Simulation summary

lutetium platinum silicide (LuPt₂Si₂) in P4/nmm, tetragonal / DFT-r2SCAN / ΔE_f: -1.08 eV/atom
nickel tin chloride (NiSnCl₆) in P3̄1c, trigonal, 119Sn Mössbauer parameters / r2SCAN+rVV10 / Sn IS vs. CaSnO₃ or SnO₂: 0.75 mm/s / Mössbauer quadrupole splitting of tin: -0.09 mm/s / principal component of the electric field gradient at the tin site: 1.12 ×10²¹ V/m² / electric field gradient asymmetry η at the tin nucleus: 0.00
La4InAl in C2/m / DFT-r2SCAN / elastic constant C44: 28.0 GPa / elastic constant C55: 22.2 GPa / elastic constant C66: 25.6 GPa / elastic constant C15: -11.6 GPa / elastic constant C25: -5.2 GPa / elastic constant C35: 3.1 GPa
intermetallic Cu₃Ag in Cmmm, orthorhombic / DFT-r2SCAN / nearest-neighbour spacing d(Cu–Cu): 2.48 Å / d_NN(Cu–Ag): 2.61 Å
intermetallic Ti₅RuPd₄ in P4/mmm, tetragonal / DFT-r2SCAN / average QTAIM atomic volume of Ti: 10.4 Å3 / average QTAIM atomic volume of Ru: 19.4 Å3 / average QTAIM atomic volume of Pd: 20.8 Å3
Ca3PtO6 in R-3 / DFT-r2SCAN / ħω_p: 1.11 eV / root mean square (RMS) electron velocity on the Fermi surface: 1.04 ×10⁵ m/s / ρ·λ: 44.3 ×10⁻¹⁶ Ω m² / minimum plasma frequency: 0.92 eV / max. plasma freq.: 1.19 eV / product of resistivity and electron mean free path along the most favourable axis: 38.6 ×10⁻¹⁶ Ω m²
intermetallic CrRu₆Al₅ in Cmmm, orthorhombic / DFT-r2SCAN / ħω_p: 4.15 eV / root mean square (RMS) electron velocity on the Fermi surface: 3.99 ×10⁵ m/s / ρ·λ: 13.0 ×10⁻¹⁶ Ω m² / minimum plasma frequency: 3.71 eV / max. plasma freq.: 4.49 eV / product of resistivity and electron mean free path along the most favourable axis: 11.1 ×10⁻¹⁶ Ω m²
SrCo₃(P₂O₇)₂ in P2₁/c, monoclinic / DFT-HSE06 / theoretical E_g^dir: 4.80 eV
intermetallic Mg₂FeCo₃ in R3̄m, rhombohedral / DFT-r2SCAN / imaginary dielectric function ε_2 (interband only) at 3 eV: 8.9 / imaginary dielectric function ε_2 (interband only) at 5 eV: 4.9
SrPbBi₂TiNb₂O₁₂ in I4mm, tetragonal / DFT-HSE06 / theoretical E_g^dir: 3.18 eV / theoretical band gap with SOC: 2.35 eV / theoretical direct band gap with SOC: 3.18 eV
copper cobalt oxide (Cu₃Co₉O₁₆) in Cm, monoclinic / r2SCAN+U / 3d orbital population per Cu atom (occupied states): 9.1 / occupied Cu 3d band center relative to the valence band maximum: -3.97 eV / 3d orbital population per Co atom (occupied states): 7.2 / occupied Co 3d band center relative to the valence band maximum: -2.23 eV / 2p orbital population per O atom (occupied states): 5.0 / occupied O 2p band center relative to the valence band maximum: -3.72 eV
iron aluminum sulfide (FeAl₂S₄) in I4̄2m, tetragonal / DFT-r2SCAN / elastic constant C11: 74.0 GPa / elastic constant C12: 49.5 GPa / elastic constant C13: 32.2 GPa / elastic constant C33: 72.1 GPa / elastic constant C44: 34.1 GPa / elastic constant C66: 54.8 GPa
intermetallic V₄W₅Mo₂ in C2/m, monoclinic / DFT-r2SCAN / elastic constant C46: -24.2 GPa
C₂₀H₂₆N₄NiO₈ in P1̄, triclinic / r2SCAN+rVV10 shifted to the HSE06 gap / long-wavelength refractive index: 1.77 / ε_inf: 3.13 / refractive index at 589 nm: 1.82 / long-wavelength Δn: 0.468 / birefringence at a wavelength of 589 nm: 0.541 / constringence: 20
intermetallic SrAg₂Ga in P6₃/mmc, hexagonal / DFT-r2SCAN / unscreened Drude plasma frequency ħω_p: 5.94 eV / lowest bare plasma energy over all polarisations: 3.27 eV / lowest plasmon energy: 3.19 eV / width of the transparency window above the plasmon: 0.00 eV / −ε_1/ε_2 at 633 nm: 1.0 / solar absorptance α_s (opaque): 31 %
C₁₄H₈Se₂ in P2₁/c, monoclinic / r2SCAN+rVV10 / d_NN(C–H): 1.08 Å / nearest-neighbour spacing d(C–C): 1.38 Å / d_NN(C–Se): 1.88 Å
sodium magnesium uranium selenide (Na₂MgUSe₄) in P2/m, monoclinic / r2SCAN+rVV10 / average electron effective mass: 3.40 m_e
intermetallic ScHf₂Pt₂ in P4/mbm, tetragonal / DFT-r2SCAN / spectral reflectance R(λ) at 450 nm: 47 % / spectral reflectance R(λ) at 550 nm: 55 % / spectral reflectance R(λ) at 633 nm: 57 % / spectral reflectance R(λ) at 650 nm: 57 %
barium gallium antimonide (BaGaSb) in P3m1, trigonal / DFT-HSE06 / theoretical band-gap energy: 0.39 eV
manganese neptunium fluoride (MnNpF₆) in Fm3̄m, cubic / r2SCAN+U / theoretical band-gap energy: 2.57 eV
LiEu3SiO4Cl3 in Pmna / DFT-r2SCAN / 5d orbital population per Eu atom (occupied states): 0.8 / occupied Eu 5d band center relative to the valence band maximum: -6.39 eV / 4f orbital population per Eu atom (occupied states): 7.0 / occupied Eu 4f band center relative to the valence band maximum: -0.16 eV / 3p orbital population per Si atom (occupied states): 0.9 / occupied Si 3p band center relative to the valence band maximum: -7.71 eV
mercury telluride (HgTe) in Pnma, orthorhombic / r2SCAN+rVV10 / ΔE_hull: 20 meV per atom / atomisation energy per atom: 1.76 eV/atom / crystal density: 8.27 g/cm^3 / formation energy per atom including spin-orbit coupling: -0.155 eV/atom; vs experimental value: HgTe (F-43m): cohesive energy 295 kJ/mol (heats of formation), formation enthalpy -7.6 kcal/mol (298 K); HgTe (zincblende, F-43m): density 8.12 g/cm³ (300 K)
calcium nickel carbide (Ca₂Ni₅C₃) in P4/mbm, tetragonal / DFT-r2SCAN / calcium 3d density of states at the Fermi energy per eV per calcium atom: 0.25 / nickel 3d density of states at the Fermi energy per eV per nickel atom: 0.73 / carbon 2p density of states at the Fermi energy per eV per carbon atom: 0.34
intermetallic Ti₆CoIr₅ in Cmmm, orthorhombic / DFT-r2SCAN / principal component of the electric field gradient at the cobalt site: 4.62 ×10²¹ V/m² / electric field gradient asymmetry η at the cobalt nucleus: 0.04 / modulus of the cobalt nuclear quadrupole coupling e²Qq/h: 46.9 MHz / frequency of the uppermost Co NQR line: 10.0 MHz